Simulation summary

Within r²SCAN, hexagonal Si3N4 (P6_3/m) (β-Si3N4 prototype, compression ∥ [2-1-10], all other σ_ij = 0) (remark: the structure may change to another form before the highest stress) is found to have a lateral strain ε_lat normal to the plane containing the load axis and [0001] at 14.5% longitudinal compressive strain of 5.6 %, a lateral strain ε_lat normal to the plane containing the load axis and [0001] at 14.8% longitudinal compressive strain of 5.5 %, a lateral strain ε_lat normal to the plane containing the load axis and [0001] at 15% longitudinal compressive strain of 5.7 %, a lateral strain ε_lat normal to the plane containing the load axis and [0001] at 15.2% longitudinal compressive strain of 5.7 %, a lateral strain ε_lat normal to the plane containing the load axis and [0001] at 15.5% longitudinal compressive strain of 5.8 % and a lateral strain ε_lat normal to the plane containing the load axis and [0001] at 15.8% longitudinal compressive strain of 5.8 %.
GaN (P63mc) (wurtzite structure, under a constant hydrostatic tension of 2 GPa, in tension along [2-1-10], other stresses relaxed, stress and strain counted from the hydrostatic state) was studied in r²SCAN, where its lateral strain normal to both the tensile axis and [0001] at 1% elongation equals -0.3 %, its lateral strain normal to both the tensile axis and [0001] at 2.5% elongation equals -0.8 %, its lateral strain normal to both the tensile axis and [0001] at 5% elongation equals -1.6 %, its lateral strain normal to both the tensile axis and [0001] at 7.5% elongation equals -2.4 %, its lateral strain normal to both the tensile axis and [0001] at 10% elongation equals -3.2 % and its lateral strain normal to both the tensile axis and [0001] at 12.5% elongation equals -4.1 %.
Within r²SCAN, cubic NiAl (Pm-3m) ([100] tensile test at a constant confining pressure of 4 GPa, other stresses relaxed, stress and strain measured from the hydrostatically compressed state) (remark: past the first instability in r2SCAN) is found to have a lateral strain normal to both the tensile axis and [010] at 55% elongation of -11.7 %, a lateral strain normal to both the tensile axis and [010] at 57.5% elongation of -11.8 %, a lateral strain normal to both the tensile axis and [010] at 60% elongation of -11.9 %, a lateral strain normal to both the tensile axis and [010] at 62.5% elongation of -12.0 %, a lateral strain normal to both the tensile axis and [010] at 65% elongation of -12.1 % and a lateral strain normal to both the tensile axis and [010] at 67.5% elongation of -12.2 %.
CoSi2 (Fm-3m) (fluorite-type structure, in tension along [210], other stresses relaxed) was studied in r²SCAN (remark: past the first instability in r2SCAN), where its transverse strain along [001] at 27.5% tensile strain equals -7.7 %, its transverse strain along [001] at 30% tensile strain equals -8.0 %, its transverse strain along [001] at 32.5% tensile strain equals -8.2 %, its transverse strain along [001] at 35% tensile strain equals -8.5 %, its transverse strain along [001] at 37.5% tensile strain equals -8.7 % and its transverse strain along [001] at 40% tensile strain equals -8.9 %.
W (Im-3m) (under a constant hydrostatic tension of 2 GPa, in tension along [100], other stresses relaxed, stress and strain counted from the hydrostatic state) was studied in r²SCAN, where its lateral strain normal to both the tensile axis and [010] at 15% elongation equals -4.4 %, its lateral strain normal to both the tensile axis and [010] at 17.5% elongation equals -5.2 % and its lateral strain normal to both the tensile axis and [010] at 20% elongation equals -6.3 %.
GaAs (F-43m) (in tension along [210], other stresses relaxed) was studied in r²SCAN, where its transverse strain along [001] at 15% tensile strain equals -6.0 %, its transverse strain along [001] at 17.5% tensile strain equals -7.1 %, its transverse strain along [001] at 20% tensile strain equals -8.5 %, its transverse strain along [001] at 22.5% tensile strain equals -9.9 %, its transverse strain along [001] at 25% tensile strain equals -12.0 % and its transverse strain along [001] at 27.5% tensile strain equals -13.8 %.
tetragonal BaTiO3 (P4mm) (tetragonal perovskite structure, in tension along [001], other stresses relaxed) was studied in r²SCAN (remark: in r2SCAN the structure is unstable, or nearly so, even before it's strained), where its transverse strain along [100] at 9.4% tensile strain equals -1.8 %, its transverse strain along [100] at 10% tensile strain equals -1.9 %, its transverse strain along [100] at 10.6% tensile strain equals -2.1 %, its transverse strain along [100] at 11.2% tensile strain equals -2.2 % and its transverse strain along [100] at 11.9% tensile strain equals -2.3 %.
Within r²SCAN, cubic C (Fd-3m) (tensile loading in the [211] direction, uniaxial stress state) is found to have a lateral strain normal to both the tensile axis and [01-1] at 1% elongation of 0.0 %, a lateral strain normal to both the tensile axis and [01-1] at 2.5% elongation of -0.1 %, a lateral strain normal to both the tensile axis and [01-1] at 5% elongation of -0.2 %, a lateral strain normal to both the tensile axis and [01-1] at 7.5% elongation of -0.3 %, a lateral strain normal to both the tensile axis and [01-1] at 10% elongation of -0.4 % and a lateral strain normal to both the tensile axis and [01-1] at 12.5% elongation of -0.5 %.
Within r²SCAN, tetragonal TiAl (P4/mmm) (L10 structure, in tension along [001], other stresses relaxed) (remark: past the first instability in r2SCAN) is found to have a transverse strain along [100] at 35% tensile strain of -5.4 %, a transverse strain along [100] at 37.5% tensile strain of -5.5 %, a transverse strain along [100] at 40% tensile strain of -5.6 %, a transverse strain along [100] at 42.5% tensile strain of -5.7 % and a transverse strain along [100] at 45% tensile strain of -5.8 %.
hexagonal AlN (P6_3mc) (hexagonal wurtzite, hydrostatic pressure held at 4 GPa, stretched along [0001], other stresses kept at their hydrostatic values, stress and strain zeroed after pressurization) was studied in r²SCAN, where its lateral strain normal to both the tensile axis and [2-1-10] at 15% elongation equals -1.5 %, its lateral strain normal to both the tensile axis and [2-1-10] at 17.5% elongation equals -1.5 %, its lateral strain normal to both the tensile axis and [2-1-10] at 18.8% elongation equals -1.4 % and its lateral strain normal to both the tensile axis and [2-1-10] at 20% elongation equals -1.3 %.
SiC (F-43m) (in tension along [111], other stresses relaxed) was studied in r²SCAN, where its transverse strain along [1-10] at 1% tensile strain equals -0.1 %, its transverse strain along [1-10] at 2.5% tensile strain equals -0.2 %, its transverse strain along [1-10] at 5% tensile strain equals -0.3 %, its transverse strain along [1-10] at 7.5% tensile strain equals -0.4 %, its transverse strain along [1-10] at 10% tensile strain equals -0.4 % and its transverse strain along [1-10] at 12.5% tensile strain equals -0.5 %.
Within r²SCAN, MgO (Fm-3m) (in tension along [110], other stresses relaxed) is found to have a lateral strain normal to both the tensile axis and [001] at 15% elongation of 0.7 %.
Within r²SCAN, tetragonal In (I4/mmm) (body-centred tetragonal structure, in tension along [001], other stresses relaxed) (remark: in r2SCAN the structure is unstable, or nearly so, even before it's strained) is found to have a transverse strain along [100] at 45% tensile strain of -7.1 %, a transverse strain along [100] at 47.5% tensile strain of -7.1 % and a transverse strain along [100] at 50% tensile strain of -7.2 %.
Within r²SCAN, BAs (F-43m) (in tension along [100], other stresses relaxed) is found to have a transverse strain along [010] at 15% tensile strain of -1.4 %, a transverse strain along [010] at 17.5% tensile strain of -1.4 %, a transverse strain along [010] at 20% tensile strain of -1.3 %, a transverse strain along [010] at 22.5% tensile strain of -1.2 %, a transverse strain along [010] at 25% tensile strain of -1.1 % and a transverse strain along [010] at 27.5% tensile strain of -1.0 %.
trigonal SiO2 (P3_121) (α-quartz structure, uniaxial tension along [2-1-10], all other stress components relaxed) was studied in r²SCAN (remark: past the first instability in r2SCAN), where its transverse strain along [01-10] at 35% tensile strain equals -1.0 % and its transverse strain along [01-10] at 36.2% tensile strain equals -1.2 %.
Within r²SCAN, hexagonal TaN (P-6m2) (WC-type, [2-1-10] tension under a constant hydrostatic pressure of 8 GPa, other stress components relaxed, stress and strain relative to the hydrostatic state) is found to have a transverse strain along [0001] at 27.5% tensile strain of -3.2 %.
cubic Au (Fm-3m) (tensile loading in the [100] direction, uniaxial stress state) was studied in r²SCAN (remark: past the first instability in r2SCAN), where its transverse strain along [010] at 10% tensile strain equals -3.8 %, its transverse strain along [010] at 12.5% tensile strain equals -4.4 %, its transverse strain along [010] at 15% tensile strain equals -5.0 %, its transverse strain along [010] at 17.5% tensile strain equals -5.5 %, its transverse strain along [010] at 20% tensile strain equals -5.9 % and its transverse strain along [010] at 22.5% tensile strain equals -6.3 %.
Within r²SCAN, cubic Si (Fd-3m) ([100] tensile test at a constant confining pressure of 4 GPa, other stresses relaxed, stress and strain measured from the hydrostatically compressed state) is found to have a lateral strain normal to both the tensile axis and [010] at 1% elongation of -0.3 %, a lateral strain normal to both the tensile axis and [010] at 2.5% elongation of -0.7 %, a lateral strain normal to both the tensile axis and [010] at 5% elongation of -1.4 %, a lateral strain normal to both the tensile axis and [010] at 7.5% elongation of -1.9 %, a lateral strain normal to both the tensile axis and [010] at 10% elongation of -2.5 % and a lateral strain normal to both the tensile axis and [010] at 12.5% elongation of -2.9 %.
Within r²SCAN, cubic Mo (Im-3m) (under uniaxial compression along [111], all other stress components relaxed) is found to have a lateral strain ε_lat normal to the plane containing the load axis and [1-10] at 0.8% longitudinal compressive strain of 0.3 %, a lateral strain ε_lat normal to the plane containing the load axis and [1-10] at 2% longitudinal compressive strain of 0.7 %, a lateral strain ε_lat normal to the plane containing the load axis and [1-10] at 4% longitudinal compressive strain of 1.3 %, a lateral strain ε_lat normal to the plane containing the load axis and [1-10] at 6% longitudinal compressive strain of 2.0 %, a lateral strain ε_lat normal to the plane containing the load axis and [1-10] at 8% longitudinal compressive strain of 2.7 % and a lateral strain ε_lat normal to the plane containing the load axis and [1-10] at 10% longitudinal compressive strain of 3.5 %.
Within r²SCAN, cubic GaP (F-43m) (tensile loading in the [111] direction, uniaxial stress state) is found to have a lateral strain normal to both the tensile axis and [1-10] at 1% elongation of -0.2 %, a lateral strain normal to both the tensile axis and [1-10] at 2.5% elongation of -0.4 %, a lateral strain normal to both the tensile axis and [1-10] at 5% elongation of -0.7 %, a lateral strain normal to both the tensile axis and [1-10] at 7.5% elongation of -1.0 %, a lateral strain normal to both the tensile axis and [1-10] at 10% elongation of -1.2 % and a lateral strain normal to both the tensile axis and [1-10] at 12.5% elongation of -1.3 %.
MoSi2 (I4/mmm) (C11b structure, under a constant hydrostatic tension of 2 GPa, in tension along [001], other stresses relaxed, stress and strain counted from the hydrostatic state) was studied in r²SCAN, where its lateral strain normal to both the tensile axis and [100] at 1% elongation equals -0.2 %, its lateral strain normal to both the tensile axis and [100] at 2.5% elongation equals -0.4 %, its lateral strain normal to both the tensile axis and [100] at 5% elongation equals -0.8 % and its lateral strain normal to both the tensile axis and [100] at 7.5% elongation equals -1.1 %.
Within r²SCAN, cubic Al (Fm-3m) ([111] tensile test under a steady hydrostatic tensile preload of 2 GPa, otherwise free to deform, stress and strain zeroed after preloading) (remark: past the first instability in r2SCAN) is found to have a lateral strain normal to both the tensile axis and [1-10] at 17.5% elongation of -2.7 %, a lateral strain normal to both the tensile axis and [1-10] at 20% elongation of -2.9 %, a lateral strain normal to both the tensile axis and [1-10] at 22.5% elongation of -3.1 %, a lateral strain normal to both the tensile axis and [1-10] at 25% elongation of -3.2 % and a lateral strain normal to both the tensile axis and [1-10] at 27.5% elongation of -3.3 %.
Fe (Im-3m) (in tension along [111], other stresses relaxed) was studied in PBEsol, where its transverse strain along [1-10] at 1% tensile strain equals -0.3 %, its transverse strain along [1-10] at 2.5% tensile strain equals -0.6 %, its transverse strain along [1-10] at 5% tensile strain equals -1.2 %, its transverse strain along [1-10] at 7.5% tensile strain equals -1.8 %, its transverse strain along [1-10] at 10% tensile strain equals -2.3 % and its transverse strain along [1-10] at 12.5% tensile strain equals -2.8 %.
Within r²SCAN, cubic Ir (Fm-3m) (tensile loading in the [100] direction, uniaxial stress state) is found to have a lateral strain normal to both the tensile axis and [010] at 1% elongation of -0.3 %, a lateral strain normal to both the tensile axis and [010] at 2.5% elongation of -0.7 %, a lateral strain normal to both the tensile axis and [010] at 5% elongation of -1.2 %, a lateral strain normal to both the tensile axis and [010] at 7.5% elongation of -1.8 % and a lateral strain normal to both the tensile axis and [010] at 10% elongation of -2.3 %.
Within r²SCAN, monoclinic HfO2 (P2_1/c) (baddeleyite form with β = 100° and a < b < c, compressive strain applied along [100], remaining strain components free to relax) is found to have a transverse strain along [010] at 0.8% compressive strain of 0.3 %, a transverse strain along [010] at 2% compressive strain of 0.8 %, a transverse strain along [010] at 4% compressive strain of 1.5 %, a transverse strain along [010] at 6% compressive strain of 2.3 %, a transverse strain along [010] at 8% compressive strain of 3.0 % and a transverse strain along [010] at 10% compressive strain of 3.6 %.
Within r²SCAN, rhombohedral LiNbO3 (R3c) (LiNbO3-type, uniaxial compression along [0001], other stress components relaxed) (remark: past the first instability in r2SCAN) is found to have a lateral strain ε_lat normal to the plane containing the load axis and [2-1-10] at 18% longitudinal compressive strain of 5.0 %, a lateral strain ε_lat normal to the plane containing the load axis and [2-1-10] at 20% longitudinal compressive strain of 5.4 %, a lateral strain ε_lat normal to the plane containing the load axis and [2-1-10] at 22% longitudinal compressive strain of 5.6 %, a lateral strain ε_lat normal to the plane containing the load axis and [2-1-10] at 24% longitudinal compressive strain of 5.5 %, a lateral strain ε_lat normal to the plane containing the load axis and [2-1-10] at 26% longitudinal compressive strain of 5.4 % and a lateral strain ε_lat normal to the plane containing the load axis and [2-1-10] at 26.5% longitudinal compressive strain of 5.4 %.
InP (F-43m) (in compression along [111], other stresses relaxed) was studied in r²SCAN, where its transverse strain along [1-10] at 12% compressive strain equals 3.2 %, its transverse strain along [1-10] at 14% compressive strain equals 3.8 %, its transverse strain along [1-10] at 16% compressive strain equals 4.4 %, its transverse strain along [1-10] at 18% compressive strain equals 5.1 %, its transverse strain along [1-10] at 20% compressive strain equals 5.8 % and its transverse strain along [1-10] at 22% compressive strain equals 6.5 %.
cubic Ta (Im-3m) (tensile loading in the [111] direction, uniaxial stress state) was studied in r²SCAN (remark: the structure may change to another form before the highest stress), where its transverse strain along [1-10] at 9.4% tensile strain equals -3.1 %, its transverse strain along [1-10] at 10% tensile strain equals -3.4 %, its transverse strain along [1-10] at 12.5% tensile strain equals -4.1 %, its transverse strain along [1-10] at 15% tensile strain equals -4.7 %, its transverse strain along [1-10] at 17.5% tensile strain equals -5.3 % and its transverse strain along [1-10] at 20% tensile strain equals -5.7 %.
Within r²SCAN, hexagonal Ru (P6_3/mmc) ([0001] tensile test under a steady hydrostatic tensile preload of 2 GPa, otherwise free to deform, stress and strain zeroed after preloading) is found to have a transverse strain along [2-1-10] at 1% tensile strain of -0.2 %, a transverse strain along [2-1-10] at 2.5% tensile strain of -0.5 % and a transverse strain along [2-1-10] at 5% tensile strain of -1.0 %.
Within r²SCAN, cubic TiN (Fm-3m) (tensile loading in the [111] direction, uniaxial stress state) (remark: past the first instability in r2SCAN) is found to have a transverse strain along [1-10] at 47.5% tensile strain of -4.5 %.
Within r²SCAN, InSb (F-43m) (in tension along [110], other stresses relaxed) is found to have a lateral strain normal to both the tensile axis and [001] at 1% elongation of -0.1 %, a lateral strain normal to both the tensile axis and [001] at 2.5% elongation of 0.0 %, a lateral strain normal to both the tensile axis and [001] at 5% elongation of -0.1 %, a lateral strain normal to both the tensile axis and [001] at 7.5% elongation of 0.0 %, a lateral strain normal to both the tensile axis and [001] at 10% elongation of 0.0 % and a lateral strain normal to both the tensile axis and [001] at 12.5% elongation of 0.1 %.
cubic CdTe (F-43m) (tensile loading in the [110] direction, uniaxial stress state) was studied in r²SCAN, where its transverse strain along [001] at 1% tensile strain equals -0.7 %, its transverse strain along [001] at 2.5% tensile strain equals -1.7 %, its transverse strain along [001] at 5% tensile strain equals -3.5 %, its transverse strain along [001] at 7.5% tensile strain equals -5.5 %, its transverse strain along [001] at 10% tensile strain equals -7.6 % and its transverse strain along [001] at 12.5% tensile strain equals -9.8 %.